crystal & symmetry & case & experiment & functional & calculated band gap [eV] \\
\hline
Mg2Cd2ZnS5 & P1 & - & - & DFT-HSE06 & 3.09 \\
Hf3PtS8 & P-3m1 & - & - & r2SCAN+D3(BJ) & 1.06 \\
Sb3Se4 & R-3m & -3.6% uniaxial strain along [11-20], other dimensions held & - & HSE06+D3(BJ) & 0.00 \\
zincblende CdSe & - & - & band gap = 1.7 eV (sphalerite, 300 K, direct) & DD-RSH-CAM & 1.58 \\